DFT results

YSc₂PtGa₃Ge₂ [#38], neutral missing Ge atom, supercell size: 36 atoms; GGA-PBEsol; average DOS within approximately ±0.4 eV of the Fermi level: 0.421 states/eV per atom
Hf-Zr-Nb compound HfZr₃Nb [#2], (010) face, d_slab = 14.0 Å; HSE; computed band gap: 0.00 eV
In₂Al₉GeAs₂Sb₁₀ [#8], large pair separation; HSE; computed widest band gap in the vicinity of the Fermi level: 0.548 eV; computed energy gap between occupied and unoccupied states: 0.000 eV
Sr-Pt-Cu-Ga compound SrPt₂CuGa [#119]; r²SCAN; formation enthalpy: -0.68 eV per atom